DFT results

ZrCuSiAs [#129]
functional: HSE06 + SOC
intrinsic Saa(300 K): -6 μV K⁻¹
intrinsic Saa(600 K): -13 μV K⁻¹
Seebeck coefficient Sc of the undoped material at 600 K: -2 μV K⁻¹

Ca4GeN4 [#14]
functional: r2SCAN + SOC
Seebeck coefficient α at 900 K without doping: -967 μV K⁻¹